First-principles data

At the DFT-r2SCAN level, PtPS in P213 shows a DOS within ~0.4 eV of E_F of 0.467 states/eV per atom.
At the rVV10 level, Mo3Re2S10 in Cm shows a DOS within ~0.4 eV of E_F of 0.435 states/eV per atom.
At the CHGNet 0.3.0 (machine-learned potential) level, a MnGaB(110) slab in Cmmm (thickness t = 5.5 Å) shows an E_surf of 1.27 J m-2.
At the DFT-r2SCAN level, the neutral Vac(Cu) defect in RuCo2Cu in P4/mmm (32-atom simulation cell) shows an average outward movement of the atoms coordinating the defect site of -0.032 Å and a largest atomic shift in the host crystal of 0.064 Å.
According to M06-2X, the Fe(Ti) defect in ordered inverse spinel magnesium orthotitanate (sublattice concentration 1/4) (remark: doubtful) has a computed maximum gap around the Fermi energy of 5.727 eV.
According to HISS+SOC, a Pt2Ag(100) slab in P2_1/m (thickness t = 8.1 Å) (remark: doubtful: it includes the strain energy of another functional's geometry) has an E_surf of 1.29 J m-2.
At the HSE12s level, a PtPd2Cu(110) slab in Cmcm (thickness t = 10.8 Å) (remark: doubtful) shows a DOS within ~0.2 eV of E_F of 0.766 states/eV per atom.
At the r2SCAN+rVV10 level, a ScNi2Ge2(100) slab in I4/mmm (thickness t = 3.9 Å) shows an E_vac − E_F of 4.56 eV.
At the PET-OMat-S (machine-learned potential) level, the (11-20) surface of MgPb2SSe2 in P3m1 (8.2 Å film) shows an E_surf of 0.22 J m-2.
According to SOGGA11, Zn2SnGeAs4 in I-4 has an electron effective mass of 0.03 m₀.
According to vdW-DF-cx, the (100) surface of BaRu2O6 in Pbam (9.0 Å film) (remark: doubtful: it includes the strain energy of another functional's geometry) has an E_surf of 1.01 J m-2.
According to DFT-r2SCAN, SrPbAl2O6 in Fm-3m has a DOS within ~0.4 eV of E_F of 0.571 states/eV per atom, a Voigt–Reuss–Hill shear modulus of 82.96 GPa, an aggregate Young's modulus Y (VRH) of 212.9 GPa, a Poisson's ratio from the Hill-averaged bulk and shear moduli of 0.283, a longitudinal sound speed in the polycrystalline material of 6.323 km s⁻¹ and a transverse sound velocity v_t of the polycrystalline aggregate of 3.477 km s⁻¹.
According to DFT (LDA), the neutral B(i) defect in Ta2AlC MAX phase (relative to the pure elements, supercell of 32 atoms) (remark: doubtful: it includes the strain energy of another functional's geometry) has a defect formation energy of 1.86 eV.
According to DFT-HSE06, a RbKC2(010) slab in Pnma (thickness t = 11.4 Å) has a computed lowest direct bandgap of 3.583 eV.
According to PET-OMat-S (machine-learned potential), the neutral Co(Si) defect (next to 7 Co and 3 Ni) in Co3NiSi2 in Pmn2_1 (relative to the pure elements, supercell of 24 atoms) has a defect formation energy of 2.03 eV.
According to PET-OMat-S (machine-learned potential), a theta-Al2Cu(101) slab in I4/mcm (thickness t = 3.8 Å) has an E_surf of 1.09 J m-2.
At the DFT-r2SCAN level, a HfFeP(100) slab in Pnma (thickness t = 6.2 Å) shows an E_surf of 2.50 J m-2.
According to DFT-HSE06, the Sb(Te) defect (next to 3 Hg and 1 Zn) in Hg2Zn2S3Te in Pm (sublattice concentration 1/4) has a computed HOMO-LUMO gap of 0.000 eV.
According to DFT-PBEsol, Ag2GeS2Te in Cmc2_1 has an electron effective mass of 0.07 m₀.
According to rev-vdW-DF2, Sc3Hf4Zr4 in P-1 has a DOS within ~0.4 eV of E_F of 1.414 states/eV per atom.
According to SevenNet-l3i5 (machine-learned potential), YNi2CuGa4 in R-3m has a C44 of 24.04 GPa, a Poisson's ratio from the Hill-averaged bulk and shear moduli of 0.407, a longitudinal sound speed in the polycrystalline material of 4.335 km s⁻¹, a transverse sound velocity v_t of the polycrystalline aggregate of 1.720 km s⁻¹ and a Debye temperature derived from elastic moduli of 232.5 K.
According to r2SCAN+SOC, the neutral H(i) defect in YW4O12 in I4/mmm (34-atom simulation cell) (remark: doubtful: a missing or small moment may come from starting with too little spin, or none) has a DOS within ~0.4 eV of E_F of 0.261 states/eV per atom.
According to DFT-PBEsol, Nb2MoSi in P4_2/mmc has a cell volume per atom of 15.5 Å³/atom.
At the GAM level, an InAl5(110) slab in P4/mmm (thickness t = 10.4 Å) shows an E_surf of 1.35 J m-2.